When Pb2SnZnTe4 in Pm is calculated with MACE-MPA-0 (machine-learned potential), the lowest optical phonon at the zone centre (negative if imaginary) is 18.39 cm⁻¹.

We ran DFT (r2SCAN) on ZrPtGa in P6_3/mmc, hexagonal and found that its lowest optical phonon at the zone centre (negative if imaginary) is 41.36 cm⁻¹.

We ran DFT (r2SCAN) on AgZn2AlO4 in I-42m, tetragonal and found that its lowest optical phonon at the zone centre (negative if imaginary) is 73.33 cm⁻¹.

When NiCo3GeSi3 in R3, rhombohedral is calculated with DFT-PBEsol, the lowest optical phonon at the zone centre (negative if imaginary) is 170.5 cm⁻¹.

When Sn2Sc2Te5 in P-3m1, trigonal is calculated with rVV10, the lowest optical phonon at the zone centre (negative if imaginary) is 31.92 cm⁻¹.

When Hf4Te3Se in C2 is calculated with SG4, the lowest optical phonon at the zone centre (negative if imaginary) is 74.23 cm⁻¹.

We ran hybrid DFT (HSE06) on Tl3InP2As2 in C2, monoclinic and found that its lowest optical phonon at the zone centre (negative if imaginary) is 38.83 cm⁻¹.

When Pb2Sn2SSe3 in Pmm2 (-0.75% uniaxial strain along [010]) is calculated with PET-OMat-S (machine-learned potential), the lowest optical phonon at the zone centre (negative if imaginary) is -84.99 cm⁻¹.

We ran DFT (r2SCAN) on Sr2CoZnO2Se2 in P3m1, trigonal (-1.5% [11-20] uniaxial strain, lateral dimensions fixed) (remark: not the ground state) and found that its lowest optical phonon at the zone centre (negative if imaginary) is 59.24 cm⁻¹.

When Sc2Si in P-3m1, trigonal is calculated with HSE06+D3(BJ), the lowest optical phonon at the zone centre (negative if imaginary) is 188.1 cm⁻¹.

When Zr4Zn3In in P4/mmm, tetragonal is calculated with hybrid DFT (HSE06), the lowest optical phonon at the zone centre (negative if imaginary) is 105.4 cm⁻¹.

We ran DFT (r2SCAN) on Ag2ScBO4 in I-4, tetragonal and found that its lowest optical phonon at the zone centre (negative if imaginary) is 62.28 cm⁻¹, its mean electronic relative permittivity is 4.581 and its long-wavelength refractive index (mean over directions) is 2.140.

We ran DFT (r2SCAN) on MgCd2BeS4 in Pm, monoclinic and found that its lowest optical phonon at the zone centre (negative if imaginary) is 40.70 cm⁻¹, its mean electronic relative permittivity is 4.866 and its long-wavelength refractive index (mean over directions) is 2.206.

We ran DFT (r2SCAN) on 1T-PdSe2 (under 10 GPa) and found that its lowest optical phonon at the zone centre (negative if imaginary) is 106.1 cm⁻¹.

We ran r2SCAN+D3(BJ) on MgGeP2O8 in C2/m and found that its lowest optical phonon at the zone centre (negative if imaginary) is 168.1 cm⁻¹, its mean electronic relative permittivity is 2.921 and its long-wavelength refractive index (mean over directions) is 1.709.

When Mg4STe3 in Amm2 is calculated with hybrid DFT (HSE06), the lowest optical phonon at the zone centre (negative if imaginary) is 43.10 cm⁻¹.